First-principles data

Q: What does r²SCAN+U give for Rb3Np2O5F2 (Cmmm)?
A: The formation enthalpy is -3.06 eV/atom.

Task: estimate the DFT (r2SCAN) result for CuNi₄Pd (C2/m, No. 12).
Answer: formation enthalpy 0.05 eV/atom

Task: estimate the r²SCAN+U+rVV10 result for BiI₆RbV (P312, No. 149).
Answer: formation enthalpy -0.83 eV/atom

Task: estimate the r²SCAN+U result for Rb2CaPu3O12 (P-1).
Answer: formation enthalpy -2.53 eV/atom

Task: estimate the DFT (r2SCAN) result for La5Ru3 (P-1).
Answer: formation enthalpy -0.27 eV/atom

Q: What does DFT (r2SCAN) give for Bi₇Zr₁₀ (P3̄1m, No. 162)?
A: The formation enthalpy is -0.46 eV/atom.

Task: estimate the r²SCAN+U result for KNi₃O₁₁P₃ (P2₁/c, No. 14).
Answer: formation enthalpy -2.17 eV/atom

Q: What does DFT (r2SCAN) give for Nb2Se3 (C2/m)?
A: The formation enthalpy is -1.00 eV/atom.